Simulation summary

Formula; Symmetry; Case; Theory; Remark; Result
Sc4ZrTiIn6; I4/mmm; -; PBEsol+DMFT; -; "largest persistent d-electron local moment in the paramagnet 0.502 μ_B; instantaneous d-shell moment (maximum over sites) 1.695 μ_B; quasiparticle mass enhancement factor m*/mb 1.082"
MgHfZnGa; Pmmm; biaxial ε∥ = +1.5%, (010) plane; r²SCAN; -; calculated band gap Eg 0.00 eV
HfV3Si2C6; P3m1; -; GGA-PBEsol; -; softest optical mode frequency at q = 0 (negative if unstable) 39.69 cm⁻¹
Sr2OTe; P4/nmm; -; GGA-PBEsol; -; V/N 26.5 Å^3/atom
Sc2GaAlN4; P4/mmm; P = 1.5 GPa; HSE; -; volume change -0.655 %
Cd3Zn2Se2Te3; Imm2; -; HSE12s; -; calculated band gap Eg 1.57 eV
Ca2SF2; P-3m1; shear strain of +3% between the [0001] and [1-100] directions; HSE; -; calculated band gap Eg 4.74 eV
VW2; C2/m; -; r²SCAN; -; DOS near EF (about ±0.2 eV) 0.504 states/eV per atom
Pt3Sn4; C2/m; -; r²SCAN; -; V/N 20.9 Å^3/atom
PtLiZn; I4mm; -; r²SCAN; -; "product of resistivity and electron mean free path in the ab plane 12.51 10⁻¹⁶ Ω m²; (ρλ)_c 9.715 10⁻¹⁶ Ω m²"
Ni2Ga2Pb; P-3m1; -; HSE; -; formation enthalpy -0.15 eV atom⁻¹
MgScTiCSn; Pmmm; +2.25% strain along [010], no Poisson relaxation; MACE-MPA-0 (machine-learned potential); without LO-TO splitting; highest optical phonon frequency at Γ 415 cm⁻¹
SrCa2AuN; P4/mmm; -; GGA-PBEsol; -; V/N 23.3 Å^3/atom
HfAgZn2; Fm-3m; -; mBEEF; -; calculated band gap Eg 0.00 eV
Ti4NbV3Si4; I-42m; -; r²SCAN; -; "density 5.103 g/cc; average distance from each atom to its closest neighbor 2.555 Å; length of lattice vector a 5.052 Å; unit-cell parameter c 14.01 Å; avg. NN distance at the Ti site (5 neighbors) 2.613 Å"
Ca2Zn3Se4Te; Imm2; -; GGA-PBEsol; -; V/N 27.8 Å^3/atom